First-principles data

1. SnGe7Te8 (R3m): r²SCAN+rVV10 polar well depth upper bound 19.5 meV/atom, non-polar reference's energy above the crystal 19.5 meV/atom